PdMoF8 (space group Ima2) by r²SCAN+U => volumetric mass density 3.83 g/cm³, energy relative to competing phases 94 meV per atom